Computed values

Task: estimate the DFT (PBEsol) result for a slab model of the (001) surface of CaO (t ≈ 14 Å, outermost Ca atoms replaced with Sr).
Answer: valence band maximum below the vacuum level 2.99 eV